DFT results

Formula	Symmetry	Functional	Remark	Result	lab value
Nb4Ag3AuIn4	Imm2	r2SCAN	-	density 9.930 g/cm³; mean distance to the nearest neighbour 2.777 Å; lattice constant a 4.662 Å; lattice constant b 12.00 Å; lattice constant c 8.082 Å; mean distance from Au to its 11 nearest neighbours 2.966 Å	-
ordered In0.2Al0.4Ga0.4Sb	Imm2	r2SCAN	-	density 5.021 g/cm³; mean distance to the nearest neighbour 2.679 Å; lattice constant a 4.410 Å; lattice constant b 22.04 Å; lattice constant c 6.242 Å; mean distance from Al to its 4 nearest neighbours 2.684 Å	-
Ca2Pb4TeSe3S2	Pmm2	HSE06	-	density 6.498 g/cm³; mean distance to the nearest neighbour 2.969 Å; lattice constant a 4.285 Å; lattice constant b 6.153 Å; lattice constant c 12.96 Å; mean distance from Te to its 6 nearest neighbours 3.165 Å	-
ordered TiI2.5Br0.5	Amm2	r2SCAN+D3(BJ)	-	density 4.854 g/cm³; mean distance to the nearest neighbour 2.699 Å; lattice constant a 6.341 Å; lattice constant b 12.44 Å; lattice constant c 7.028 Å; mean distance from Ti to its 8 nearest neighbours 2.857 Å	-
ordered Al0.5Ga1.5Ge2O7	P1	r2SCAN	-	density 4.745 g/cm³; mean distance to the nearest neighbour 1.755 Å; lattice constant a 5.349 Å; lattice constant b 5.384 Å; lattice constant c 9.838 Å; mean distance from Al to its 5 nearest neighbours 1.848 Å	-
ordered RuSi0.125Ge0.875	R3	HSE06	-	density 10.04 g/cm³; mean distance to the nearest neighbour 2.427 Å; lattice constant a 6.816 Å; lattice constant c 16.59 Å; mean distance from Si to its 13 nearest neighbours 2.759 Å; mean distance from Ge to its 13 nearest neighbours 2.775 Å	-
ordered Ba3.5Sr0.5IrS6	R32	r2SCAN	-	density 5.125 g/cm³; mean distance to the nearest neighbour 2.690 Å; lattice constant a 11.85 Å; lattice constant c 14.54 Å; mean distance from Ba to its 6 nearest neighbours 3.187 Å; mean distance from Sr to its 6 nearest neighbours 2.946 Å	-
SrMg5Se5S	Cm	HSE06	-	density 4.090 g/cm³; mean distance to the nearest neighbour 2.667 Å; lattice constant a 6.809 Å; lattice constant b 11.82 Å; lattice constant c 6.795 Å; β of the conventional cell 109.2 °	-
In3Al2GaAs3Sb3	P31m	r2SCAN	-	density 5.077 g/cm³; mean distance to the nearest neighbour 2.559 Å; lattice constant a 7.494 Å; lattice constant c 7.115 Å; mean distance from Ga to its 4 nearest neighbours 2.604 Å; mean distance from Al to its 4 nearest neighbours 2.615 Å	-
GaBN2	P-4m2	HSE06	-	density 5.408 g/cm³; mean distance to the nearest neighbour 1.702 Å; mean distance from Ga to its 4 nearest neighbours 1.891 Å; mean distance from B to its 4 nearest neighbours 1.639 Å	-
Ni6Au2Sn9Pb3	Pm	r2SCAN	-	density 9.843 g/cm³; mean distance to the nearest neighbour 2.661 Å; lattice constant a 7.512 Å; lattice constant b 4.310 Å; lattice constant c 12.93 Å; β of the conventional cell 100.9 °	-
In3Au2SbP4	Cm	r2SCAN	-	density 7.828 g/cm³; mean distance to the nearest neighbour 2.606 Å; lattice constant a 12.87 Å; lattice constant b 3.839 Å; lattice constant c 9.641 Å; β of the conventional cell 118.8 °	-
SrPbCuO3	C2/c	r2SCAN	-	density 7.625 g/cm³; mean distance to the nearest neighbour 2.142 Å; lattice constant a 5.278 Å; lattice constant b 12.76 Å; lattice constant c 5.291 Å; β of the conventional cell 96.50 °	-
NaAgZnCdIn2S6	Pm	PBEsol	-	density 4.221 g/cm³; mean distance to the nearest neighbour 2.430 Å; lattice constant a 5.797 Å; lattice constant b 4.006 Å; lattice constant c 12.38 Å; β of the conventional cell 90.00 °	-
K2MnI2Cl4	I4/mmm	r2SCAN	-	density 3.188 g/cm³; mean distance to the nearest neighbour 2.680 Å; lattice constant a 7.331 Å; lattice constant c 10.25 Å; mean distance from Cl to its nearest neighbour 2.273 Å; mean distance from I to its nearest neighbour 2.719 Å	-
Cu2HgGeTeS3	Cm	r2SCAN	-	density 5.906 g/cm³; mean distance to the nearest neighbour 2.353 Å; lattice constant a 8.058 Å; lattice constant b 8.016 Å; lattice constant c 6.687 Å; β of the conventional cell 125.7 °	-
ordered Cr2Mo0.5W0.5S2Se4	Cm	rVV10	doubtful	density 5.801 g/cm³; mean distance to the nearest neighbour 2.447 Å; lattice constant a 39.55 Å; lattice constant b 3.241 Å; lattice constant c 5.628 Å; β of the conventional cell 98.11 °	-
YTiPt	P-62m	r2SCAN	-	density 8.909 g/cm³; mean distance to the nearest neighbour 2.709 Å; lattice constant a 6.806 Å; lattice constant c 4.625 Å; mean distance from Y to its 15 nearest neighbours 3.292 Å	-
YLu3Si4	Cm	r2SCAN	-	density 7.419 g/cm³; mean distance to the nearest neighbour 2.677 Å; lattice constant a 8.351 Å; lattice constant b 7.545 Å; lattice constant c 5.565 Å; β of the conventional cell 112.0 °	-
CaSiO3	Cmcm	HSE06	-	density 4.139 g/cm³; mean distance to the nearest neighbour 1.913 Å; lattice constant a 2.779 Å; lattice constant b 9.816 Å; lattice constant c 6.833 Å; mean distance from Si to its 6 nearest neighbours 1.819 Å	CaSiO3 (phase not stated): density = 2.92 g/cm³ (given as specific gravity)
Mn2HfZr2S8	C2/m	HSE06	-	density 4.249 g/cm³; mean distance to the nearest neighbour 2.499 Å; lattice constant b 7.338 Å; lattice constant c 6.432 Å; β of the conventional cell 96.26 °; mean distance from Zr to its 6 nearest neighbours 2.559 Å	-
CsRbTlCl5	Imm2	HSE06	-	density 3.333 g/cm³; mean distance to the nearest neighbour 2.778 Å; mean distance from Cs to its 10 nearest neighbours 3.746 Å; mean distance from Rb to its 10 nearest neighbours 3.749 Å	-
CaTaNbRu3	I4/mmm	r2SCAN	-	density 9.929 g/cm³; mean distance to the nearest neighbour 2.723 Å; lattice constant a 4.500 Å; lattice constant c 20.39 Å; mean distance from Nb to its 8 nearest neighbours 2.703 Å; mean distance from Ta to its 8 nearest neighbours 2.703 Å	-
Ba2SiS5	Cm	PBEsol	-	density 3.692 g/cm³; mean distance to the nearest neighbour 2.364 Å; lattice constant a 8.310 Å; lattice constant b 9.938 Å; lattice constant c 6.426 Å; β of the conventional cell 128.3 °	-
Fe8Pt2NiPd	C2/m	PBEsol	-	density 11.26 g/cm³; mean distance to the nearest neighbour 2.544 Å; lattice constant a 7.267 Å; lattice constant b 7.267 Å; lattice constant c 5.881 Å; β of the conventional cell 107.9 °	-
Ca6VSO7	F-43m	PBEsol	-	density 3.236 g/cm³; mean distance to the nearest neighbour 2.176 Å; lattice constant a 9.632 Å; mean distance from O to its nearest neighbour 2.048 Å; mean distance from S to its nearest neighbour 2.520 Å	-
MgGa2SeSTe2	P1	r2SCAN	-	density 4.456 g/cm³; mean distance to the nearest neighbour 2.439 Å; lattice constant a 5.868 Å; lattice constant b 6.018 Å; lattice constant c 6.880 Å; mean distance from Se to its 3 nearest neighbours 2.487 Å	-
CdSr2Ca2O5	Cm	r2SCAN	-	density 4.943 g/cm³; mean distance to the nearest neighbour 2.404 Å; lattice constant a 11.57 Å; lattice constant b 3.489 Å; lattice constant c 8.533 Å; β of the conventional cell 119.1 °	-
Y6Rh4Zn3Au3	Amm2	r2SCAN	-	density 8.754 g/cm³; mean distance to the nearest neighbour 2.737 Å; lattice constant a 7.509 Å; lattice constant b 12.38 Å; lattice constant c 7.071 Å; mean distance from Au to its 10 nearest neighbours 3.043 Å	-
ordered Bi2S0.5Te0.5Se2	Cm	HSE06+D3	-	density 7.333 g/cm³; mean distance to the nearest neighbour 2.860 Å; lattice constant a 20.05 Å; lattice constant b 4.151 Å; lattice constant c 7.179 Å; β of the conventional cell 96.40 °	-
LuPd3Au	Cm	r2SCAN	-	density 13.49 g/cm³; mean distance to the nearest neighbour 2.816 Å; lattice constant a 9.025 Å; lattice constant b 4.103 Å; lattice constant c 6.391 Å; β of the conventional cell 134.1 °	-
Ti9In2GaN3	P-3m1	PBEsol	-	density 6.099 g/cm³; mean distance to the nearest neighbour 2.228 Å; lattice constant a 5.840 Å; lattice constant c 7.117 Å; mean distance from In to its 12 nearest neighbours 2.927 Å; mean distance from Ga to its 12 nearest neighbours 2.893 Å	-